DFT results

At the DD-PBE0 + transition-state theory with r2SCAN prefactors level, H at an interstitial site in amorphous In-Si oxide (In:Si = 5:1 at. ratio) (site average) (remark: a learned potential made the glass; not checked against measurements) shows a lg(k/s⁻¹) of the lowest-barrier H⁺ hop to a different O at 100 °C, charge state +1 of 4.6, a lg(k/s⁻¹) of the lowest-barrier H⁺ hop to a different O at 250 °C, charge state +1 of 7.0 and a lg(k/s⁻¹) of the lowest-barrier H⁺ hop to a different O at 400 °C, charge state +1 of 8.4. According to HSE06 + transition-state theory with r2SCAN prefactors, an intact O₂ molecule in the interstitial space of amorphous In–Ga–Zn oxide (In/Ga/Zn = 1/2/1) (averaged over sites lining the voids) (remark: a learned potential made the glass; not checked against measurements; it may sooner change its charge at most sites; a lower hop is often missed; one hop doesn't show how mobile it is) has a decimal logarithm of the lowest-barrier O₂ hopping rate per second at 100 °C, charge 0 of -13.5, a decimal logarithm of the lowest-barrier O₂ hopping rate per second at 250 °C, charge 0 of -6.1 and a decimal logarithm of the lowest-barrier O₂ hopping rate per second at 400 °C, charge 0 of -2.0.